{"compound": "OH adsorbed on TiN(111), with a full layer of O in the places of the next N, and H on one O in three", "system": "coverage 1.08 per nm², reacted: split into O (on Ti) and OH2 (with OH from the surface, unbound), 1 O-H bond opened", "method": "RPBE", "remark": "not checked against measurements; an idealized termination; other products may be lower", "ΔE_ads, reactive, from the gas phase (exothermic < 0) [eV]": -3.50}
{"compound": "F* on GaN(10-10) (1 NH2 per top-layer Ga, 1 H per top-layer N)", "system": "coverage 1.01 per nm², reacted: on 1 Ga, H2N came loose from the slab, and in the surface 1 Ga-N bond opened", "method": "HSE06-D3//r²SCAN+rVV10", "remark": "not checked against measurements; other products may be lower", "ΔE_ads, reactive, from the gas phase (exothermic < 0) [eV]": -2.31}
{"compound": "acetylacetone (enol) adsorbed on α-cristobalite SiO2(101) with 2.4 OSiMe3 and 2.4 OH per nm²", "system": "coverage 0.61 per nm², reacted: C6H11O2 (with CH3 from the surface, on Si), 1 O-H bond opened and 1 O-H bond formed", "method": "rev-vdW-DF2//r²SCAN+rVV10", "remark": "not checked against measurements; one of several forms of this termination; other products may be lower", "ΔE_ads, reactive, from the gas phase (exothermic < 0) [eV]": -1.17}
{"compound": "SiCl4 on the wurtzite ZnO(10-10) facet, hydroxylated with 3.0 terminal and 3.0 bridging OH per nm² and carrying 3.0 H2O per nm²", "system": "coverage 0.75 per nm², reacted: split into SiOHCl3 (with OH from the surface, unbound) and Cl (on Zn), 1 Si-Cl bond opened", "method": "rev-vdW-DF2//r²SCAN+rVV10", "remark": "not checked against measurements; other products may be lower", "ΔE_ads, reactive, from the gas phase (exothermic < 0) [eV]": -1.50}
{"compound": "SiCl4 adsorbate on the clean (110) face of rutile-structured TiO2", "system": "coverage 0.87 per nm², reacted: split into SiCl3 (on O and Ti) and Cl (on Ti), 1 Si-Cl bond opened", "method": "ωB97M-V//r²SCAN+rVV10", "remark": "not checked against measurements; depends on the slab's thickness; other products may be lower", "ΔE_ads, reactive, from the gas phase (exothermic < 0) [eV]": -2.16}
{"compound": "CF3 on Si(100)-(2×1) with each dimer atom capped by a single H", "system": "coverage 0.85 per nm², reacted: split into CF2 (on Si) and F (on Si), 1 C-F bond opened", "method": "ωB97M-V//r²SCAN+rVV10", "remark": "not checked against measurements; other products may be lower", "ΔE_ads, reactive, from the gas phase (exothermic < 0) [eV]": -1.81}
{"compound": "ZrCl4 adsorbed on hydroxylated β-Ga2O3(010) with 5.8 terminal OH and 5.8 bridging OH per nm²", "system": "coverage 0.73 per nm², reacted: split into ZrCl3 (on Ga and O) and Cl (on Ga), 1 Zr-Cl bond opened", "method": "RPBE-D3//r²SCAN+rVV10", "remark": "not checked against measurements; other products may be lower", "ΔE_ads, reactive, from the gas phase (exothermic < 0) [eV]": -1.79}
{"compound": "CH3COOH on the clean Ta(110) surface", "system": "coverage 0.81 per nm², reacted: split into C2H3O (on Ta) and OH (on Ta), 1 C-O bond opened", "method": "rev-vdW-DF2", "remark": "the same calculation in r2SCAN+rVV10 missed its lab check; other products may be lower", "ΔE_ads, reactive, from the gas phase (exothermic < 0) [eV]": -4.23}